Calculated properties

1. CuNi4Se8 in No. 216: r²SCAN magnetic moment 0.02 μB/atom
2. Nb2Cr3Ga in No. 166: r²SCAN magnetic moment 0.00 μB/atom
3. K3Cu2ZnF9 in No. 5: r2SCAN+U magnetic moment 0.00 μB/atom
4. CsNpSe3 in No. 221: r2SCAN+rVV10 magnetic moment 0.40 μB/atom
5. CaMoO3 in No. 14: r2SCAN+U magnetic moment 0.00 μB/atom
6. Mg2ZrZn in No. 47: r²SCAN magnetic moment 0.00 μB/atom
7. UGa3 in No. 221: r²SCAN magnetic moment 0.00 μB/atom
8. MnCoAs2 in No. 26: r²SCAN magnetic moment 0.00 μB/atom
9. RbCr3Se3 in No. 176: r²SCAN magnetic moment 0.00 μB/atom
10. Ba4Gd2Cd3S10 in No. 36: r2SCAN+rVV10 magnetic moment 0.00 μB/atom
11. Rb2YPaTe4 in No. 10: r2SCAN+rVV10 magnetic moment 0.00 μB/atom
12. NbCo4In in No. 216: r²SCAN magnetic moment 1.01 μB/atom
13. Cu2O(PO4) in No. 58: r²SCAN magnetic moment 0.00 μB/atom
14. BaSrZn in No. 123: r²SCAN magnetic moment 0.00 μB/atom
15. SrCa7Mn6Ti2O23 in P1: r2SCAN+U magnetic moment 0.51 μB/atom
16. YbRhCu in No. 74: r²SCAN magnetic moment 0.00 μB/atom
17. V3Rh4Ge in No. 4: r²SCAN magnetic moment 0.00 μB/atom
18. Na4CoO4 in No. 2: r2SCAN+U magnetic moment 0.00 μB/atom
19. Na3Mn2ZrSe6 in No. 12: r²SCAN magnetic moment 0.75 μB/atom
20. SrRhO3 in Cmcm: r²SCAN magnetic moment 0.20 μB/atom
21. CoNi7 in Fm-3m: r²SCAN magnetic moment 0.86 μB/atom
22. Li4(O2)3 in No. 9: r²SCAN magnetic moment 0.10 μB/atom
23. Hf3Fe2Ga4 in No. 12: r²SCAN magnetic moment 0.00 μB/atom
24. ScAm6O12 in No. 148: r²SCAN magnetic moment 1.74 μB/atom